When gaseous CrCp2 (name: bis(cyclopentadienyl)chromium) is calculated with binary-encounter-Bethe (BEB) theory on G0W0 levels//ωB97X-D3(BJ) (remark: not checked against measurements), the ionization rate constant Kiz for Maxwellian electrons at Te = 2 eV is 2e-15 m³/s, the ionization rate constant Kiz for Maxwellian electrons at Te = 3 eV is 1.1e-14 m³/s, the ionization rate constant Kiz for Maxwellian electrons at Te = 5 eV is 5.2e-14 m³/s and the ionization rate constant Kiz for Maxwellian electrons at Te = 10 eV is 2.3e-13 m³/s. When zinc blende ZnS (variable-cell relaxation to zero stress) is calculated with r2SCAN+rVV10 (remark: not checked against measurements), the energy above the wurtzite phase is -5.8 meV per formula unit. We ran RPBE//r2SCAN+rVV10 on the reaction I* + H* → HI(g) (recombinative desorption) at the two atoms of one dimer (Ge-I and Ge-H) on otherwise clean Ge(001)-(2×1) surface (lateral cell area of 2.56 nm²) (remark: r2SCAN+rVV10 missed its lab check on barriers; a lower path may exist; no saddle was found) and found that its Ea is 1.51 eV. When the band of the O-H stretch of hydrogen-bonded OH bonded to Si (one mode per cell) at the reacting site after the step O-MoOCl3* + H2O → O-MoOCl2(OH)* + HCl (earlier: MoOCl4 binds at O-H and loses Cl as HCl) on α-cristobalite SiO2(101) with 4.9 single silanols per nm² (1.6 nm² cell) is calculated with rev-vdW-DF2 (remark: such values missed their lab check in r2SCAN+rVV10; the product may have lower forms), the ν̃_harm is 3363 1/cm. When a Zn atom (neighbours O at 1.88 and 1.95 Å; H at 1.75 Å; nearest metal Ga at 2.83 Å; 1.74 Å from the defect) at an O vacancy holding one H (charge 0; as H on metal; the missing O was bonded to 2 In, 1 Ga and 1 Zn; nearest metals Zn at 1.7 Å, Ga at 1.9 Å, In at 2.3 Å, In at 2.6 Å and In at 3.9 Å) in underdense amorphous InGaZnO4 of density 5.24 g/cm³ is calculated with LAK on r2SCAN geometries (remark: not checked against measurements; a learned potential made the glass; the isotropic part lacks core polarization; this form is never the stable one in HSE06), the isotropic ⁶⁷Zn hyperfine coupling constant is 100 MHz, the ⁶⁷Zn HFC tensor principal value of least magnitude is 90.0 MHz, the intermediate-magnitude principal value of the ⁶⁷Zn hyperfine tensor is 91.0 MHz and the principal ⁶⁷Zn hyperfine coupling constant of largest magnitude is 119 MHz. When an O atom (bonded to 3 Ga and 1 Zn; 3.49 Å from the defect) at an O vacancy holding two H (charge +2; as one H on metal and a hydroxyl; the missing O was bonded to 3 Ga and 1 Zn; nearest metals Ga at 1.8 Å, Ga at 2.0 Å, Ga at 2.4 Å, Zn at 2.7 Å and Ga at 3.5 Å) in amorphous 1:4:1 indium-gallium-zinc oxide is calculated with LAK on r2SCAN geometries (remark: such values missed their lab check; a learned potential made the glass), the electric quadrupole coupling constant C_Q of the O-17 nucleus is -3.25 MHz. When a surface O atom (bonded to H and Al; accepting an H bond from N, donating an H bond to O; level with the adsorbate-free surface's top heavy atom) beside reacted HNMe2 (turned into C2H8N (with H from the slab, with no bond to the surface)) on AlN(0001) surface with 3/4 of the topmost Al atoms terminated by OH and the remaining 1/4 by H2O (surface concentration Γ = 1.00 nm⁻²) is calculated with r2SCAN ΔSCF on r2SCAN+rVV10 geometries (remark: its lab check passed, but had no case like this; the slab has an unscreened polarization field; the surface is metastable, as it has a lower form; the slab's own field lowers the top's lines by roughly 0.55 eV against the substrate's; other products may be lower), the O 1s core-level binding energy (CLBE, from the surface's pre-adsorption vacuum level, aligned to one measured peak) is 536.06 eV. We ran ωB97M(2) with measured sublimation enthalpies on the reaction 2 Al(CH3)3(g) + 1/2 [NiCl2]2(g) → Ni(s) + 2 Al(CH3)2Cl(g) + 2 CH3(g) (remark: the same calculation in ωB97M-V missed its lab check) and found that its enthalpy change of the reaction at 298 K is 0.71 eV. We ran r2SCAN molecular dynamics on one impact of a neutral 25 eV Kr atom on bare Mo(110) (incident along the normal, aimed at a point 0.1 Å from the highest Mo atom, on a line that passes 0.10 Å from Mo at the top and 1.47 Å from Mo 2.1 Å below the top, slab at 0 K, at the moment of the greatest force on the projectile) (remark: one trajectory, not a mean) and found that its force on the incident particle is 52.4 eV/Å, its d(projectile–nearest Mo) is 1.69 Å, its depth of the impinging particle referenced to the topmost atom of the host (positive downwards) is -1.52 Å and its projectile kinetic energy is 3.68 eV. When an In atom (bonded to 5 O; 3.35 Å from the defect) at an O vacancy holding two H (charge +2; as one H on metal and a hydroxyl; the missing O was bonded to 2 In and 1 Zn; nearest metals Zn at 1.8 Å, In at 2.2 Å, In at 2.5 Å, In at 3.4 Å and In at 3.4 Å) in amorphous In-Zn oxide (In:Zn = 5:1) is calculated with LAK on r2SCAN geometries (remark: such values missed their lab check, which had only other elements; a learned potential made the glass), the ¹¹⁵In NQCC (C_Q) is 305 MHz. We ran HISS on the Cd_Zr defect in monoclinic ZrO2 (space group P21/c) (N↑ − N↓ equivalent to 0 μB at q = 0 and 1 μB at q = -1) (remark: a lower electronic state was found; one charge is never the lowest (negative U); from an extrapolated curve; such values missed their lab check) and found that its E_rel (q = -1, from the q = 0 geometry) is 4.62 eV. When an Sc atom dissolved interstitially in amorphous Si2N2O (EF = (E_VBM + E_CBM)/2) is calculated with r2SCAN+rVV10 on r2SCAN geometries (remark: not checked against measurements; a learned potential made the glass; the guest binds to a flaw of the glass in some cells), the energetically favored charge state is 1 e.